Crystal; Space group; Case; Theory; Remark; Result
molybdenum; Im-3m, cubic; iron diffusion by exchange with a vacancy, occupying the Mo lattice site, associated with a missing Mo atom; PBEsol on r2SCAN geometries; the same calculation in r2SCAN missed its lab check on differences between solutes; "diffusion activation energy at the equilibrium vacancy concentration 3.99 eV; extrinsic diffusion activation energy (fixed vacancy concentration) 1.01 eV"
hydroxylated monoclinic HfO2(-111) surface (2.3 terminal OH/nm², 2.3 bridging OH/nm²); -; adsorbed product of the step O-H* + HfBr4 → O-HfBr3* + HBr, coverage = 0.76/nm2; r2SCAN on r2SCAN+rVV10 geometries; the product may have lower forms; adsorbate-induced vacuum level shift relative to the adsorbate-free surface 0.77 eV
bilayer-stepped 4H-SiC(0001), otherwise H-saturated; -; "reaction SiCl3CH3(g) → SiCl2CH3* + Cl* (dissociative adsorption; SiCl2CH3 goes to the C atom and Cl to the Si atom) at an atom of a step's edge and a top atom bonded to it (bare C and bare Si), cell cross-section 2.62 nm² parallel to the surface"; r2SCAN+rVV10; this method missed its lab check on barriers; "activation energy from the adsorbed state 0.38 eV; apparent activation energy (TS relative to the separated reactants) -0.34 eV; reverse barrier 1.62 eV; overall kinetic barrier (largest cumulative energy climb between any state and a later one) 0.38 eV"
clean tungsten (110) surface; -; "bis(ethylbenzene)molybdenum adsorbed on a full inhibitor layer of butylphosphonic acid (bound by BuPO3H2 → PC4H10O3* + ½ H2; 5.4 per nm²), surface cell area 1.48 nm², p = 10 Pa"; transition-state theory on rev-vdW-DF2//r2SCAN+rVV10; "not checked against measurements; with estimated vibrations"; log10 of the fractional coverage of physisorbed or chemisorbed intact molecules in equilibrium with the gas at 250 °C, not counting reactions -9.9
gaseous Co(OMe); -; name: methoxocobalt; binary-encounter-Bethe (BEB) theory on Hartree-Fock orbitals with an ωB97M-V threshold; "not checked against measurements; its ionization threshold is unsure; Hartree-Fock's electronic state may differ from DFT's; a ground state's spin is unsure; spin-contaminated"; "total electron ionization (EI) cross-section maximum 7.64 Å²; peak position of the electron-impact ionization cross section 82 eV"
otherwise H-covered Si(001)-2×1, with one Ga atom in the nearest like top site that isn't bonded to the site; -; reaction Ge2H6(g) → GeH3* + GeH3* (dissociative adsorption) at the two atoms of one dimer (bare Si and bare Si), no H on Ga, 2.36 nm² cell; r2SCAN+rVV10; -; "ΔZPE_ads before reaction -0.01 eV; zero-point correction to ΔE_rxn, from the separated reactants to the product 0.03 eV"
interstitial N in a stack of amorphous SiO2 between Mo(110) electrodes with 1.8 more O per nm²; -; in the electrode's outer plane at interface 1, 8.9×10¹³ per cm²; LAK; one site in one model; Bader charge on N -1.49 e
electron attachment to an isolated IrCl2(OH) molecule with dissociation into neutral IrCl2 and the OH⁻ anion; -; -; PBE0-D3(BJ)//ωB97X-D3(BJ); "not checked against measurements; a ground state's spin is unsure"; 0 K thermochemical threshold energy 1.00 eV